Computed values

1. a-SiO2 (4.1 OH/nm²), Si atom (in Cl2Si; bonded to 2 Cl, and to O and Si of the surface) of reacted SiCl2 (inserted into a surface Si-O bond), surface concentration Γ = 0.69 nm⁻²: PBEsol ΔSCF on r2SCAN+rVV10 geometries (remark: not checked against measurements; one small patch, and a learned potential made the glass; the surface is metastable, as it has a lower form; other products may be lower) core-level Si 2p3/2 binding-energy shift (relative to Si bonded to 2 Cl in gaseous SiCl2) -0.93 eV
2. clean Mo(110), Si atom (bonded to 3 H and N, and to 2 Mo of the surface) of intact adsorbed trisilylamine, surface concentration Γ = 0.89 nm⁻²: RPBE ΔSCF on r2SCAN+rVV10 geometries (remark: not checked against measurements; partly dissociated, with a bond stretched by over 18%; at best metastable, as a reacted form is lower) core-level Si 2p3/2 binding-energy shift (relative to Si bonded to 3 H and N in gaseous SiH3(NSi2H6), after adding the adsorbate-free surface's work function) -2.18 eV